{"formula": "trigonal CsScMnI6", "sg": "P312", "case": "+1.5% biaxial strain in the (0001) plane", "xc": "DFT-LDA", "largest atomic spin magnetic moment [μ_B]": 4.526}
{"formula": "rhombohedral ordered MoS1.5Se0.5", "sg": "R3m", "xc": "vdW-DF3-opt2", "formation energy from the elements [eV/atom]": -1.0}
{"formula": "rhombohedral TaS2 (tantalum(IV) sulfide)", "sg": "R-3m", "case": "-1% uniaxial strain along [0001]", "xc": "r2SCAN+D3(BJ)", "density of states within about 0.2 eV of the Fermi energy [states/eV per atom]": 0.510, "strain energy E_s [meV atom⁻¹]": 0.392, "tension-positive uniaxial stress [GPa]": -0.558}
{"formula": "orthorhombic IrRh2Fe3Cu2", "sg": "Fmmm", "xc": "DFT (PBEsol)", "V/N [A^3/atom]": 12}
{"formula": "hexagonal Ba4Pt2AuZn", "sg": "P-6m2", "xc": "r2SCAN meta-GGA", "V/N [A^3/atom]": 40}
{"formula": "NbMoIr6", "sg": "P-6m2", "case": "+1.6% uniaxial strain along [1-100]", "xc": "DFT (PBEsol)", "remark": "doubtful: the average over energy may be far from the value at the Fermi level itself, and can even change the other way", "density of states within about 0.2 eV of the Fermi energy [states/eV per atom]": 0.481}
{"formula": "tetragonal PtAu8", "sg": "I4/mmm", "xc": "r2SCAN meta-GGA", "V/N [A^3/atom]": 17}
{"formula": "Ga2TeSe4", "sg": "I4/m", "case": "-1% uniaxial strain along [001]", "xc": "HSE06 hybrid DFT", "calculated bandgap energy [eV]": 2.3}
{"formula": "NiAs-type IrSn", "sg": "P63/mmc", "xc": "optB88-vdW", "density of states within about 0.2 eV of the Fermi energy [states/eV per atom]": 0.381, "average electron speed at the Fermi level [10⁵ m/s]": 7.916, "G_Hill [GPa]": 48.49, "aggregate Young's modulus Y (VRH) [GPa]": 132.0, "elastic modulus C11 [GPa]": 187.6, "elastic modulus C12 [GPa]": 143.6}
{"formula": "rhombohedral BaCuF6", "sg": "R-3m", "xc": "SevenNet-0 (machine-learned potential)", "V/N [A^3/atom]": 14}
{"formula": "trigonal In7GaTe3Se5", "sg": "P3m1", "xc": "rev-vdW-DF2", "V/N [A^3/atom]": 32}
{"formula": "rhombohedral ordered In0.75Al0.25P", "sg": "R-3m", "case": "+3% uniaxial strain along [0001]", "xc": "r2SCAN meta-GGA", "mean transverse normal strain [%]": -0.848}
{"formula": "tetragonal Pd5Ag2As", "sg": "I4/mmm", "case": "-0.75% biaxial strain in the (110) plane", "xc": "MACE-MPA-0 (machine-learned potential)", "remark": "doubtful: it relaxed to a cell whose proportions differ from the given one's by over 8%", "strain energy E_s [meV atom⁻¹]": 0.672, "avg. in-plane stress (+ = tension) [GPa]": -0.859}
{"formula": "hexagonal Zr6PdBi2", "sg": "P-62m", "xc": "HSE06 hybrid DFT", "calculated bandgap energy [eV]": 0.0}
{"formula": "Hf3Zr2O10", "sg": "R-3m", "xc": "r2SCAN meta-GGA", "calculated E_g (direct) [eV]": 4.169}
{"formula": "tetragonal Ba2OsP2", "sg": "I4/mmm", "xc": "MACE-MPA-0 (machine-learned potential)", "formation energy from the elements [eV/atom]": -0.4}
{"formula": "trigonal Fe2Pt", "sg": "P-3m1", "case": "at 5 GPa", "xc": "r2SCAN meta-GGA", "calculated bandgap energy [eV]": 0.0}
{"formula": "Sn2SeTe", "sg": "Cm", "xc": "rev-vdW-DF2", "remark": "doubtful: the gap is so narrow that the bands may be inverted", "hole conductivity effective mass (directional harmonic mean) [m₀]": 0.128}
{"formula": "tetragonal Zn3NbAu4", "sg": "P4/mmm", "xc": "HISS", "density of states within about 0.2 eV of the Fermi energy [states/eV per atom]": 0.344}
{"formula": "MgZnPbTiO6", "sg": "R3", "case": "on the lattice of MgZnPbMnO6", "xc": "HLE17", "remark": "doubtful", "hole conductivity effective mass (directional harmonic mean) [m₀]": 1.731}
{"formula": "B3P2As", "sg": "P3m1", "xc": "GFN1-xTB (tight binding)", "calculated bandgap energy [eV]": 1.8}
{"formula": "tetragonal MgNi2Al", "sg": "P4/mmm", "xc": "DFT (PBEsol)", "remark": "without LO-TO splitting", "top zone-centre optical mode [cm⁻¹]": 326}
{"formula": "tetragonal BaLaFeRuO6", "sg": "P-421m", "xc": "DFT (PBEsol)", "V/N [A^3/atom]": 12}
{"formula": "monoclinic RbLi3In4H4", "sg": "Pm", "xc": "DFT (PBEsol)", "mean first-shell distance ⟨R⟩ for the In site [Å]": 1.860}